{"formula": "LiNp3Sb5", "sg": "P63/mcm", "xc": "r2SCAN+rVV10", "E_form [eV per atom]": -0.7}
{"formula": "PdZn", "sg": "P213", "case": "NSP calculation", "xc": "DFT-r2SCAN", "E_form [eV per atom]": -0.5}
{"formula": "K2CuNbS4", "sg": "Fddd", "xc": "DFT-r2SCAN", "E_form [eV per atom]": -1.2}
{"formula": "O'-form P2O5", "xc": "r2SCAN+rVV10", "E_form [eV per atom]": -2.2, "experimental value": "P4O10 (phase not stated): formation enthalpy -3096 kJ/mol (298 K)"}
{"formula": "ZnCo4S5", "sg": "Cmc21", "xc": "r2SCAN+rVV10", "E_form [eV per atom]": -0.5}
{"formula": "TaV3Re4", "sg": "Im-3m", "xc": "DFT-r2SCAN", "E_form [eV per atom]": -0.4}
{"formula": "CaB2S4", "sg": "I-4", "xc": "DFT-r2SCAN", "E_form [eV per atom]": -1.0}
{"formula": "SrPtGe3", "sg": "I4mm", "xc": "DFT-r2SCAN", "E_form [eV per atom]": -0.7}
{"formula": "ScH2(BH4)", "sg": "Pban", "xc": "DFT-r2SCAN", "E_form [eV per atom]": -0.3}
{"formula": "Y2Cr3O12", "sg": "P1", "xc": "r2SCAN+U", "E_form [eV per atom]": -2.4}
{"formula": "InOCl", "sg": "Pmmn", "xc": "r2SCAN+rVV10", "E_form [eV per atom]": -1.7}
{"formula": "CaSnS2", "sg": "R-3m", "xc": "vdW-DF-cx", "E_form [eV per atom]": -1.3}